Computed values

Q: What does harmonic transition-state theory on r2SCAN+rVV10//rev-vdW-DF2 give for the surface reaction EtCpH(ads) → EtCp(ads) + H(ads) on Ru(10$\bar{1}$5) (EtCpH: 1-ethylcyclopentadiene) (remark: the same calculation in rev-vdW-DF2 missed its lab check on barriers)?
A: The log10(k$_1$/s⁻¹), forward step, T = 200 °C is 8.4, the log10(k$_1$/s⁻¹), forward step, T = 300 °C is 9.3, the log10(k$_1$/s⁻¹), forward step, T = 400 °C is 9.9, the common logarithm of the rate constant of the back reaction in s⁻¹ per site, at 300 °C and unit coverages is 4.1 and the base-10 logarithm of the reactive sticking coefficient at 300 °C is 0.0.

Q: What does harmonic transition-state theory on RPBE//rev-vdW-DF2 give for the reaction Mo(CH3)F5* + H* → MoF5* + CH4* on Mo(111) (remark: a much lower path may exist; further bonds break past the saddle)?
A: The log₁₀(k$_1$/s⁻¹), forward step, per site with θ = 1 for each adsorbed reactant, T = 200 °C is 0.5, the log₁₀(k$_1$/s⁻¹), forward step, per site with θ = 1 for each adsorbed reactant, T = 300 °C is 2.6, the log₁₀(k$_1$/s⁻¹), forward step, per site with θ = 1 for each adsorbed reactant, T = 400 °C is 4.1 and the common logarithm of the rate constant of the back reaction in s⁻¹ per site, at 300 °C and unit coverages is -6.9.